DFT results

r²SCAN+rVV10 predicts that the reaction O-SnMe3* + H2O → O-SnMe2(OH)* + CH4 (co-reactant's ligand exchange; following O-H* + SnMe4 → O-SnMe3* + CH4; the grafted Sn is bonded to one O of the surface) on α-cristobalite SiO2(101) with 4.9 single silanols per nm² (1.63 nm² cell) (remark: this method missed its lab check on barriers) has a reaction barrier with respect to the adsorbed initial state of 1.55 eV, an energy of the activated complex with the isolated reactants taken as zero of 0.76 eV and a transition-state energy relative to the adsorbed products of 1.81 eV.